DFT results

According to DFT-HSE06, W on Hf's site near the interface of monoclinic HfO2(001) on amorphous SiO2 (1.1 Å into the monoclinic HfO2 from interface 2, at a site bonded to 7 O) (remark: one site in one model; this method missed its lab check; includes rebonding) has a vertical level above the valence band of monoclinic HfO<sub>2</sub>, charge +2 to +1 of 4.40 eV, a relaxation energy after the vertical transition from charge +2 to +1 of 1.30 eV, a vertical level above the valence band of monoclinic HfO<sub>2</sub>, charge +1 to +2 of 1.88 eV, a relaxation energy after the vertical transition from charge +1 to +2 of 1.22 eV and a configuration coordinate displacement ΔQ for the +2/+1 transition of 8.0 amu^½ Å.